Computed values

formula, system, theory, remark, "Fermi energy, from the orthorhombic Hf0.5Zr0.5O2 VBM, at which charge states +2 and 0 are equally stable [eV]"
O vacancy near the interface of orthorhombic Hf0.5Zr0.5O2(100) on amorphous SiO2, "0.3 Å beyond interface 2, inside orthorhombic Hf0.5Zr0.5O2", DFT-r2SCAN, one site in one model; the defect moves or rebonds away from this site; the same calculation in HSE06 missed its lab check, 3.04
O vacancy near the interface of orthorhombic Hf0.5Zr0.5O2(100) on amorphous Al2O3, "d = 0.1 Å from interface 2 into a-Al2O3, first shell 2 Al / 1 Hf / 1 Zr", DFT-r2SCAN, one site in one model; a lower structure may be missing; the same calculation in HSE06 missed its lab check, 3.48